Task: estimate the PBEsol result for Ru2SiGe (P2_1, No. 4).
Answer: average of the 13 shortest interatomic distances from the Ru site 2.724 Å